Computed values

At the GGA-PBEsol level, LiAl(CN2)2 (C2/m, monoclinic) shows a net magnetic moment μ of 0.00 μ_B/atom.